Simulation summary

Calculations on ordered Na0.5Li0.5BiO3 in R3 with DFT-r2SCAN yield a computed E_g (direct) of 1.880 eV.

Calculations on GeSi2N4 in P21/m (-2% biaxial strain in the (001) plane) with GFN1-xTB (tight binding) yield a computed E_g (direct) of 3.995 eV.

With DFT-PBEsol, we obtain for ordered In0.2Ga0.6Al0.2P0.2As0.8 in Cm a computed E_g (direct) of 0.518 eV.

With PW91, we obtain for ordered Sc0.5Al0.5N in Pmmn a computed E_g (direct) of 0.903 eV.

With DFT-r2SCAN, we obtain for cubic barium metatitanate (+0.5% [110] uniaxial strain) a computed E_g (direct) of 2.253 eV. As measured, unstrained BaTiO3 (Pm-3m) has a band gap of 3.41 eV (thermal gap from high-temperature equilibrium conductivity (above 600 C), conductivity minimum vs PO2).

With revPBE, we obtain for ordered ZnS0.4Se0.4Te0.2 in R3m (+0.8% (10-10) biaxial strain) a computed E_g (direct) of 0.418 eV.

Calculations on CsSbP2O8 in P-3 (-1.6% [0001] uniaxial strain) with HSE06@PBE yield a computed E_g (direct) of 5.166 eV.

With PBE+D3, we obtain for B2NP in P-6m2 (at 1 GPa) a computed E_g (direct) of 0.407 eV.